crystal; space group; case; method; result; experimental value
SrCaW2O8; I-4; -; DFT (r2SCAN); "crystallographic density Dx 6.23 g/cm^3; energy relative to competing phases 8 meV/atom; E_coh per atom 6.42 eV atom⁻¹"; -
orthorhombic scandium zirconium antimonide ScZr2Sb; #63; -; DFT (r2SCAN); "crystallographic density Dx 6.17 g/cm^3; energy relative to competing phases 0 meV/atom; E_coh per atom 5.12 eV atom⁻¹; total density of states (TDOS) at EF 0.89 per eV per atom"; -
hexagonal Ni2SbTe; #187; -; r²SCAN+rVV10; "crystallographic density Dx 8.71 g/cm^3; energy relative to competing phases 33 meV/atom; E_coh per atom 4.00 eV atom⁻¹; total density of states (TDOS) at EF 0.58 per eV per atom"; -
tetragonal Sn2ZnCdCu4S8; #111; -; DFT (r2SCAN); "crystallographic density Dx 4.69 g/cm^3; energy relative to competing phases 10 meV/atom; E_coh per atom 3.56 eV atom⁻¹"; -
orthorhombic La3SiSb; #62; -; r²SCAN+rVV10; "crystallographic density Dx 5.80 g/cm^3; energy relative to competing phases 45 meV/atom; E_coh per atom 5.03 eV atom⁻¹; total density of states (TDOS) at EF 0.66 per eV per atom"; -
AgZn2AlSe4; I-42m; -; r²SCAN+rVV10; "crystallographic density Dx 5.17 g/cm^3; energy relative to competing phases 10 meV/atom; E_coh per atom 3.39 eV atom⁻¹"; -
bcc Bi; -; -; r²SCAN+rVV10; "crystallographic density Dx 11.36 g/cm^3; energy relative to competing phases 187 meV/atom; E_coh per atom 2.36 eV atom⁻¹; total density of states (TDOS) at EF 0.62 per eV per atom"; "Bi (R-3m): cohesive energy 207.1 kJ/mol (sublimation enthalpy at 298 K); Bi (α, R-3m): density 9790 kg/m³ (293 K)"
Na3In2Sn; I41/amd; -; DFT (r2SCAN); "crystallographic density Dx 4.53 g/cm^3; energy relative to competing phases 64 meV/atom; E_coh per atom 2.08 eV atom⁻¹; total density of states (TDOS) at EF 0.43 per eV per atom"; -
cubic zirconium zinc nitride Zr4Zn2N; #227; -; DFT (r2SCAN); "crystallographic density Dx 7.03 g/cm^3; energy relative to competing phases 28 meV/atom; E_coh per atom 5.14 eV atom⁻¹; total density of states (TDOS) at EF 0.73 per eV per atom"; -
cubic scandium thallium nitride Sc3TlN; #221; -; DFT (r2SCAN); "crystallographic density Dx 6.65 g/cm^3; energy relative to competing phases -109 meV/atom; E_coh per atom 4.99 eV atom⁻¹; total density of states (TDOS) at EF 0.46 per eV per atom"; -
orthorhombic Tm3Pt intermetallic; #62; -; DFT (r2SCAN); "crystallographic density Dx 11.23 g/cm^3; energy relative to competing phases 8 meV/atom; total density of states (TDOS) at EF 0.94 per eV per atom"; -
tetragonal hafnium telluride HfTe4; #124; -; optB86b-vdW; "crystallographic density Dx 7.43 g/cm^3; energy relative to competing phases 5 meV/atom; total density of states (TDOS) at EF 0.26 per eV per atom"; -
monoclinic magnesium mercury fluoride MgHgF4; #14; -; DFT (r2SCAN); "crystallographic density Dx 6.65 g/cm^3; energy relative to competing phases 36 meV/atom; E_coh per atom 3.64 eV atom⁻¹"; -
hexagonal BaRh2Zn3 intermetallic; #191; -; DFT (r2SCAN); "crystallographic density Dx 7.91 g/cm^3; energy relative to competing phases 40 meV/atom; E_coh per atom 3.28 eV atom⁻¹; total density of states (TDOS) at EF 0.25 per eV per atom"; -
orthorhombic ruthenium vanadium oxide RuVO4; #65; -; DFT (r2SCAN); "crystallographic density Dx 5.90 g/cm^3; energy relative to competing phases 35 meV/atom; E_coh per atom 5.60 eV atom⁻¹; total density of states (TDOS) at EF 0.45 per eV per atom"; -
rhombohedral magnesium scandium aluminum oxide MgScAlO4; #160; -; r²SCAN+rVV10; "crystallographic density Dx 3.56 g/cm^3; energy relative to competing phases 58 meV/atom; E_coh per atom 6.45 eV atom⁻¹"; -
CoIn8; P4/nbm; -; DFT (r2SCAN); "crystallographic density Dx 7.24 g/cm^3; E_coh per atom 2.60 eV atom⁻¹; total density of states (TDOS) at EF 0.49 per eV per atom"; -
monoclinic CaSb3O7; #14; nonmagnetic calculation; DFT (r2SCAN); "crystallographic density Dx 5.29 g/cm^3; E_coh per atom 4.38 eV atom⁻¹; total density of states (TDOS) at EF 0.095 per eV per atom"; -
orthorhombic thorium mercury carbide Th3Hg2C; #59; -; DFT (PBEsol); "crystallographic density Dx 12.72 g/cm^3; energy relative to competing phases -13 meV/atom; total density of states (TDOS) at EF 0.65 per eV per atom"; -
rhombohedral aluminum hafnium nitride Al2Hf5N3; #166; -; DFT (r2SCAN); "crystallographic density Dx 11.11 g/cm^3; energy relative to competing phases 33 meV/atom; E_coh per atom 6.71 eV atom⁻¹; total density of states (TDOS) at EF 0.34 per eV per atom"; -
hexagonal Hf5GaSn3 intermetallic; #193; -; r²SCAN+rVV10; "crystallographic density Dx 11.91 g/cm^3; energy relative to competing phases -59 meV/atom; E_coh per atom 5.78 eV atom⁻¹; total density of states (TDOS) at EF 0.52 per eV per atom"; -
monoclinic iron rhodium selenide FeRh2Se4; #12; -; DFT (r2SCAN); "crystallographic density Dx 7.18 g/cm^3; energy relative to competing phases 41 meV/atom; E_coh per atom 4.11 eV atom⁻¹"; -
trigonal magnesium aluminum selenide Mg2Al2Se5; #164; -; vdW-DF3-opt2; "crystallographic density Dx 3.94 g/cm^3; energy relative to competing phases 21 meV/atom"; -
tetragonal Fe5GaAl2 intermetallic; #139; -; DFT (r2SCAN); "crystallographic density Dx 6.67 g/cm^3; E_coh per atom 4.28 eV atom⁻¹; total density of states (TDOS) at EF 0.70 per eV per atom"; -
cubic Al4SbAs3; #215; -; r²SCAN+rVV10; "crystallographic density Dx 3.89 g/cm^3; energy relative to competing phases 30 meV/atom; E_coh per atom 3.85 eV atom⁻¹"; -
Ir3Zn5; Cmmm; -; DFT (r2SCAN); "crystallographic density Dx 13.84 g/cm^3; energy relative to competing phases 55 meV/atom; E_coh per atom 3.82 eV atom⁻¹; total density of states (TDOS) at EF 0.20 per eV per atom"; -
monoclinic GaSiO3; #15; -; DFT (r2SCAN); "crystallographic density Dx 4.33 g/cm^3; energy relative to competing phases 199 meV/atom; E_coh per atom 5.53 eV atom⁻¹"; -
tetragonal tin fluoride SnF4; #139; -; optB86b-vdW; "crystallographic density Dx 4.83 g/cm^3; energy relative to competing phases -449 meV/atom"; density 4.78 g/cm³ (292 K)
tetragonal yttrium thorium nitride Y4ThN5; #139; -; DFT (r2SCAN); "crystallographic density Dx 7.15 g/cm^3; energy relative to competing phases 13 meV/atom; E_coh per atom 6.54 eV atom⁻¹; total density of states (TDOS) at EF 0.14 per eV per atom"; -
tetragonal Cd2AsBr; #122; -; r²SCAN+rVV10; "crystallographic density Dx 5.15 g/cm^3; energy relative to competing phases 48 meV/atom; E_coh per atom 2.24 eV atom⁻¹"; -
tetragonal VAu4 intermetallic; #87; -; DFT (r2SCAN); "crystallographic density Dx 16.38 g/cm^3; energy relative to competing phases 17 meV/atom; E_coh per atom 3.76 eV atom⁻¹; total density of states (TDOS) at EF 0.37 per eV per atom"; -
monoclinic SbTeS; #12; -; r²SCAN+rVV10; "crystallographic density Dx 5.43 g/cm^3; energy relative to competing phases 45 meV/atom; E_coh per atom 2.96 eV atom⁻¹"; -